First-principles data

We ran HSE06 with a spin-orbit shift on the HfS$_{2}$/BiTeI vdW heterojunction and found that its calculated lower sheet's gap is 0.974 eV and its calculated upper sheet's gap is 2.007 eV.